Calculated properties

| compound | method | remark | result |
|---|---|---|---|
| Cl_O defect in a-In-Ga-Zn-O with a cation ratio of In:Ga:Zn = 10:1:1 | HSE06 (relaxed in HSE06) | a learned potential made the glass; not checked against measurements; the sites that gave a value needn't be typical | σ(ΔE_rxn) over sites for filling V_O from ½Cl2 (q = 0 → +1, EF = EC) 0.83 eV; σ(ΔE_rxn) over sites for filling V_O from ½Cl2 (q = +2 → +1, EF = EC) 0.23 eV |
| substitutional N at the O site in amorphous InGaZnO4 quenched at 270 K/ps | DD-PBE0 | a learned potential made the glass; not checked against measurements, and a related check on crystals missed; the sites that gave a value needn't be typical | σ(ΔE_rxn) over sites for filling V_O from ½N2 (q = 0 → -1, EF = EC) 0.55 eV; σ(ΔE_rxn) over sites for filling V_O from ½N2 (q = +2 → -1, EF = EC) 0.96 eV |